PBEsol gives Cd2SSe [P4/mmm] (+0.8% uniaxial strain along [001]) a volume of 21.2 Å³ per atom.